## pristine Ta(110), F atom (bonded to 3 Ta of the surface; one of 4 alike) of reacted hexafluorobutadiene (split into 4 × F (on Ta) and C4F2 (on Ta)), θ = 0.81 nm⁻²
r2SCAN ΔSCF on r2SCAN+rVV10 geometries results
remark: its lab check passed, but had no case like this; other products may be lower
F 1s binding energy (referenced to the Fermi level, calibrated to one measured line): 685.31 eV

## bare Ir(111), band of the symmetric Ru-O stretch of O bonded to Ir and Ru (one mode per cell) at the reacting site after the step RuO4 → RuO3* + O*, 1.0 nm² cell
GGA-PBEsol results
remark: such values missed their lab check in r2SCAN+rVV10; the product may have lower forms
band position (harmonic approximation): 691 cm-1

## (2×1) O overlayer of 0.5 ML coverage on Mo(110), O in threefold hollows, one impact of a neutral 25 eV Ar atom, incident along the normal, on a line that passes 0.97 Å from Mo 0.1 Å below the top and 1.70 Å from Mo at the top, slab at 0 K, depths below the host's highest atom, negative above it
r2SCAN molecular dynamics results
remark: one trajectory, not a mean
projectile KE after 38 fs: 3.54 eV
projectile KE after 53.2 fs: 5.69 eV
projectile KE after 65.1 fs: 6.87 eV
projectile KE after 76.2 fs: 7.35 eV
projectile KE after 97.8 fs: 7.48 eV
projectile KE after 108.6 fs: 7.47 eV

## monoclinic HfO2 (P21/c), Ba on Hf's site next to W on Hf's site, charge -1, spin 1/2, about C1 symmetry, nucleus: W with 6 O at 1.76 to 2.11 Å, part of the defect and with the most spin
r2SCAN on HSE06 geometries results
remark: transition-metal guests' couplings missed their lab check; the orbital term is left out, and may be large; the isotropic part lacks core polarization; in a test radical the isotropic part was over 25% off the all-electron value
dipolar hyperfine constant T(¹⁸³W) (A∥ = A_iso + 2T): -33.3 MHz